Calculated properties

surface vacancy defect (V_W) on BCC tungsten (111), ideal cut by DFT-r2SCAN (remark: not checked against measurements; this ideal face wouldn't be stable in equilibrium) → energy of formation, E_f, measured from the bulk 0.76 eV
an extra Ba atom in organosilicate glass (SiCOH) with one methyl group to each Si, charge +1, Fermi level at mid-gap, mean over cells' lowest sites by DFT-r2SCAN (remark: not checked against measurements; the glass is a bond-switching model) → insertion energy relative to bulk Ba -0.30 eV, solution energy relative to an isolated Ba atom -2.31 eV
Si2N2O (disilicon dinitride oxide) (Cmc2_1, orthorhombic), V_Si–F_O center, charge -2, spin 1/2, about C1 symmetry, nucleus: N with 2 Si at 1.62 Å, 3.11 Å from the atom with the most spin by DFT-HSE06 (remark: the sign means little, as η is near 1) → quadrupolar coupling constant C_Q for nitrogen-14 -0.99 MHz, η 0.98
cubic boron nitride, V_B, charge -1, spin 1, about Cs symmetry, nucleus: B with 4 N at 1.51 to 1.58 Å, 1.51 Å from the atom with the most spin, mean of 2 alike by DFT-HSE06 (remark: in a test radical the isotropic part was over 25% off the all-electron value) → ¹¹B isotropic HFCC -9.28 MHz, ¹¹B anisotropic hyperfine constant b (A∥ = a + 2b) 1.32 MHz
amorphous InGaZnO4 of low density (5.24 g/cm³), H atom (neighbours Zn at 1.55 Å (which has 2 O); nearest O at 2.74 and 2.77 Å) at an O vacancy holding one H (charge 0; as H on metal; the missing O was bonded to 1 In, 1 Ga and 1 Zn; nearest metals Zn at 2.1 Å, Ga at 2.2 Å, In at 2.3 Å, Zn at 2.8 Å and In at 3.0 Å) by LAK on r2SCAN geometries (remark: not checked against measurements; a learned potential made the glass; this form is never the stable one in HSE06) → isotropic hyperfine constant A_iso of ¹H 67.3 MHz, smallest-magnitude principal value of the ¹H hyperfine tensor 65.3 MHz, principal ¹H hyperfine coupling constant of intermediate magnitude 65.9 MHz, ¹H hyperfine interaction along the principal axis of strongest coupling 70.6 MHz
gas-phase reaction CH3C(O)OH + SiF(OSiH3)3 → HF + Si(OSiH3)3(OC(O)(CH3)), second reactant: a molecular model of a fluoride; surface modeled: silica by r2SCAN-D4//ωB97X-D3(BJ) (remark: not checked against measurements; the saddle lies below the separated products) → enthalpy barrier at 298 K with respect to the free reactants on the singlet potential energy surface 36.3 kJ mol⁻¹
gaseous Hf(OMe)3, name: trimethoxohafnium by CCSD(T)//ωB97X-D3(BJ) (remark: not checked against measurements) → vertical ionization potential 6.20 eV, adiabatic ionization potential 5.96 eV, VEA 0.43 eV, adiabatic electron affinity 0.48 eV, anion vertical detachment energy 0.50 eV
BO adsorbed on Si-terminated NbSi2(10-12) by r2SCAN+rVV10//rev-vdW-DF2 (remark: the same calculation in rev-vdW-DF2 missed its lab check) → ΔE_form with BH3, H2O and H2 gases as the energy reference -1.89 eV
Si (silicon), O_i–S_Si center, charge +2, Cs symmetry, local vibrational mode: the highest of 2, an asymmetric Si-O-Si stretch by HSE06 at r2SCAN's lattice → harmonic frequency calculated in the 64-atom host supercell with one k-point 1143 cm⁻¹
amorphous SiO2 film surface with an areal OH density of 4.1/nm², reaction O-H* + HfCp(NMe2)3 → O-Hf(C5H5)(NMe2)2* + HNMe2 (HfCp(NMe2)3 = (cyclopentadienyl)tris(dimethylamido)hafnium) at a full inhibitor layer of butanoic acid (bound by nPrCOOH + OH* → C4H7O2* + H2O; 3.4 per nm²), 1.45 nm² cell, gas at 10 Pa by transition-state theory on rev-vdW-DF2//r2SCAN+rVV10 (remark: not checked against measurements; from a constrained structure, not a true saddle; one patch of a glass that a learned potential made; the slab has a lower form; with estimated vibrations) → activation energy for reaction out of the adsorbed state from the Arrhenius equation at 250 °C 1.41 eV, decadic logarithm of the rate coefficient in s⁻¹ for reaction out of the adsorbed state at 250 °C -3.3, log10 of the reactive sticking coefficient at 250 °C -16.0
gaseous CoOBr2, name: dibromooxocobalt by ωB97X-D3(BJ) → harmonic wave number ν̃ of vibration 1 of 6 in order of increasing energy 85 cm⁻¹, harmonic wave number ν̃ of vibration 2 of 6 in order of increasing energy 96 cm⁻¹, harmonic wave number ν̃ of vibration 3 of 6 in order of increasing energy 100 cm⁻¹, harmonic wave number ν̃ of vibration 4 of 6 in order of increasing energy 250 cm⁻¹, harmonic wave number ν̃ of vibration 5 of 6 in order of increasing energy 404 cm⁻¹, harmonic wave number ν̃ of vibration 6 of 6 in order of increasing energy 988 cm⁻¹
fluorine adatom on silicon-precovered rhodium (111) (15.9 × 10¹⁴ Si atoms/cm²), 1.01 nm² cell by RPBE//rev-vdW-DF2 (remark: the same calculation in rev-vdW-DF2 missed its lab check on clean surfaces) → adsorption energy E_ads (negative = bound) -4.21 eV, adsorption energy difference from the bare surface (positive if weaker) -0.99 eV